Calculated properties

CaPd2Zn2 [I4/mmm, tetragonal] was studied in PET-OMat-S (machine-learned potential), where its formation energy from the elements equals -0.55 eV/atom.
K3Cd2Cl7 [I4/mmm, tetragonal] was studied in r2SCAN+D3(BJ), where its lowest ω_opt(Γ) (< 0 if imaginary) equals 13.69 cm^-1, its ⟨ε∞⟩ equals 2.772, its long-wavelength refractive index n∞ averaged over polarisation directions equals 1.665 and its linear birefringence (e-ray index minus o-ray index) equals -0.017.
Within PBEsol, Cd3HgS2Te2 [R3m] (remark: doubtful) is found to have a lattice thermal conductivity at room temperature, averaged over x, y and z of 1.230 W m⁻¹ K⁻¹, a lattice thermal conductivity parallel to c (300 K) of 0.596 W m⁻¹ K⁻¹ and a direction-averaged lattice contribution to the thermal conductivity at room temperature with every element isotopically pure of 1.242 W m⁻¹ K⁻¹.
Within r²SCAN, NiAs-type MgTe [P63/mmc] (+1% biaxial strain in the (0001) plane) is found to have an elastic strain energy of 1.766 meV/atom and a mean biaxial stress (tension positive) of 1.057 GPa.
Within HISS, In2GaTeSe2 [P3m1, trigonal] is found to have a calculated bandgap energy of 1.06 eV.
CuHg2GaTeS3 [P1, triclinic] was studied in r²SCAN (remark: without LO-TO splitting), where its maximum zone-center phonon frequency (no LO-TO splitting) equals 326 cm^-1.
Within r²SCAN, Ba2HfO4 [Pbam] (remark: doubtful) is found to have a mh* (harmonic average over directions) of 1.457 m_e.
BaLaAg2Zn2 [P-3m1, trigonal] was studied in PBEsol, where its mean density of states in a window of roughly ±0.2 eV centred on EF equals 0.727 states/eV per atom, its VRH shear modulus G equals 14.25 GPa, its Young's modulus (Voigt–Reuss–Hill average) equals 38.77 GPa, its elastic stiffness coefficient c11 equals 76.06 GPa, its elastic stiffness coefficient c12 equals 48.05 GPa and its elastic stiffness coefficient c13 equals 34.88 GPa.
Ba2GdTaO6 [Fm-3m, cubic] (on the lattice of Ba2ScTaO6) was studied in PBEsol, where its total magnetic moment per atom equals 0.70 μ_B/atom.
Cd6S4SeTe [P3m1, trigonal] was studied in r²SCAN, where its formation energy from the elements equals -0.74 eV/atom.
Within SOGGA11, GaAlBAs3 [P3m1, trigonal] (+3% biaxial strain in the (0001) plane) is found to have an elastic strain energy of 17.59 meV/atom and a mean biaxial stress (tension positive) of 4.553 GPa.
Within HSE06, Hg4ZnS4Te [Imm2, orthorhombic] is found to have a formation energy from the elements of -0.36 eV/atom.
SrTiPd2Al [I-4m2, tetragonal] (on the lattice of SrScPd2Al) was studied in PBEsol, where its ρph(300 K) in the ab plane equals 86.52 μΩ-cm, its phonon-limited electrical resistivity ρc at room temperature equals 234.5 μΩ-cm, its λep equals 0.631 and its electronic mean free path ℓ at room temperature equals 1.712 nm.
Within LDA, Fr2K2OI2 [I4/mmm, tetragonal] is found to have a mh* (harmonic average over directions) of 1.701 m_e.
VP2 [P6/mmm] was studied in SevenNet-l3i5 (machine-learned potential), where its lowest ω_opt(Γ) (< 0 if imaginary) equals -112.1 cm^-1.
Within DD-r2SCANH, In4Se3S [R3m, rhombohedral] (-1% biaxial strain in the (0001) plane) is found to have a calculated bandgap energy of 1.78 eV.